tetragonal Sn₂LaGe in P4/mmm, no. 123 by r2SCAN => B0 63 GPa
tetragonal ZnNi₃Y₂Si₄ in P4̄m2, no. 115 by r2SCAN => optical absorption per unit volume of a small spherical particle in water between 400 and 700 nm 16 μm²/μm³, optical absorption per unit volume of a small spherical particle in water between 700 and 1350 nm 8.7 μm²/μm³
KPb2Br5 in P21/c by r2SCAN+rVV10 shifted to the HSE06 gap => optical absorption edge at 1 μm⁻¹ (direct transitions only) 4.09 eV, theoretical blueshift of the absorption onset from the bandgap 0.19 eV, optical absorption edge at 10 μm⁻¹ (direct transitions only) 4.23 eV, 589 nm absorption coefficient due to k-conserving transitions 0.00 per μm, maximum theoretical PV efficiency for a 0.5-micrometer-thick absorber (direct absorption only) 0.0 %
CsRb2K2ReO6 in C2/m by r2SCAN => main component Vzz of the EFG tensor at Re 2.25 ×10²¹ V/m², EFG asymmetry parameter η at the Re site 0.63, absolute value of the nuclear quadrupole coupling constant of rhenium 105 MHz, Re NQR frequency ν_NQR (highest line) 29.7 MHz
monoclinic ordered Ba₀.₅Sr₁.₅Au in C2/m, no. 12 by r2SCAN => 44 component of the elastic stiffness tensor in Voigt notation 7.9 GPa, 55 component of the elastic stiffness tensor in Voigt notation 9.7 GPa, 66 component of the elastic stiffness tensor in Voigt notation 13.8 GPa, 15 component of the elastic stiffness tensor in Voigt notation 0.7 GPa, 25 component of the elastic stiffness tensor in Voigt notation 2.6 GPa, 35 component of the elastic stiffness tensor in Voigt notation 0.2 GPa
trigonal K₃NaSe₂O₆ in P3̄m1, no. 164 by r2SCAN => ∂Eg/∂p -11.7 meV/GPa, theoretical derivative of the band gap with respect to ln V 0.38 eV, theoretical direct band gap deformation potential ∂Eg,dir/∂ln V -0.15 eV, K 32.7 GPa
PdSeS in P212121 by r2SCAN+rVV10 => average QTAIM atomic volume of Pd 18.3 Å³, average QTAIM atomic volume of Se 22.5 Å³, average QTAIM atomic volume of S 20.8 Å³
TiFe6Al in P4/mmm by r2SCAN => main component Vzz of the EFG tensor at Ti -1.45 ×10²¹ V/m², EFG asymmetry parameter η at the Ti site 0.00, absolute value of the nuclear quadrupole coupling constant of titanium 8.68 MHz, Ti NQR frequency ν_NQR (highest line) 1.86 MHz, main component Vzz of the EFG tensor at Al -0.14 ×10²¹ V/m², EFG asymmetry parameter η at the Al site 0.00
triclinic Cr₅P₄O₁₆ in P1̄, no. 2 by r2SCAN+U shifted to the HSE06 gap => n (λ = 589 nm, E at 40° to b) 1.77, n(589 nm) at 40° from the a axis 1.79, refractive index n for 589 nm light polarised at 43° to the c axis 1.85
SbP3O9 in C2221 by r2SCAN => energy above hull (E_hull) 9 meV atom⁻¹, cohesive energy per atom 5.03 eV/atom, density ρ 3.45 g/cc, SOC-corrected formation energy -2.086 eV/atom
orthorhombic Gd₃ONTe₂ in Pnma, no. 62 by r2SCAN => electron band mass 0.81 m0
trigonal UCaKBr₆ in P3̄1c, no. 163 by r2SCAN+U shifted to the HSE06 gap => refractive index n (λ → ∞) 1.73, high-frequency dielectric constant ε∞ 2.99, optical constant n at 589 nm 1.77, long-wavelength birefringence 0.022, birefringence Δn at 589 nm 0.026, Abbe's number 21
Sr2PtSi2 in C2/m by r2SCAN => shear elastic modulus 26.2 GPa, Young's modulus 68.3 GPa, lateral contraction ratio ν 0.30, density ρ 5.81 g/cc, K 55.6 GPa, universal anisotropy 1.4
tetragonal Sc₂Sr₃O₅Se in P4/mmm, no. 123 by r2SCAN => energy above hull (E_hull) 27 meV atom⁻¹, cohesive energy per atom 6.01 eV/atom, density ρ 4.65 g/cc
SrAg6P2 in P4/mmm by r2SCAN => P–P nearest-neighbor distance 2.26 Å, nearest-neighbour Ag–P distance 2.66 Å, Ag–Ag nearest-neighbor distance 2.91 Å, nearest-neighbour Sr–P distance 3.18 Å
monoclinic Ga₂Zn₆Ag₃ in C2/m, no. 12 by r2SCAN => plasma energy ħω_p 6.54 eV, RMS Fermi velocity 9.97 ×10⁵ m/s, ρ0λ product 12.3 ×10⁻¹⁶ Ω m², minimum unscreened plasma frequency 5.99 eV, highest plasma frequency ωp in any direction 7.03 eV, best-axis ρλ 10.4 ×10⁻¹⁶ Ω m²